r2SCAN gives ruthenium-99 Mössbauer spectra of HfRuPtGa (space group #119) a ruthenium isomer shift referenced to metallic ruthenium of -0.45 mm/s, a Ru quadrupole coupling constant of 0.26 mm/s, a V_zz(Ru) of 3.37 ×10²¹ V/m² and an asymmetry parameter of the electric field gradient at Ru of 0.00.

r2SCAN predicts that LiCaP3O9 (space group #2) has an elastic constant C45 of 6.8 GPa, an elastic constant C46 of 3.5 GPa and an elastic constant C56 of 7.7 GPa.

r2SCAN predicts that LaPdCuAl2 (space group #129) has a small-sphere absorption in water over the 400–700 nm range of 25 μm²/μm³ and a small-sphere absorption in water over the 700–1350 nm range of 5.7 μm²/μm³.

r2SCAN+rVV10 predicts that Tl2InPaTe4 (space group P2/m) has a V_zz(In) of 4.64 ×10²¹ V/m², an asymmetry parameter of the electric field gradient at In of 0.07, an In quadrupolar coupling magnitude of 86.7 MHz and a max. NQR freq. (In) of 14.4 MHz.

r2SCAN+rVV10 predicts that CsKGeTeS2 (space group C2/m) has an average Bader volume per Cs atom of 38.8 Å³, an average Bader volume per K atom of 23.4 Å³, an average Bader volume per Ge atom of 15.4 Å³, an average Bader volume per Te atom of 52.6 Å³ and an average Bader volume per S atom of 36.2 Å³.

r2SCAN predicts that AlSnS2 (space group #166) has a D(E_F) of 0.16 per eV per atom.

r2SCAN with spin–orbit coupling gives LiTl(NO3)2 (space group #15) a r2SCAN+SOC band gap of 3.47 eV.

r2SCAN gives Ca6Pd5 (space group Immm) a real part of the dielectric function at 633 nm of -10 and an imaginary permittivity ε″ at 633 nm of 8.5.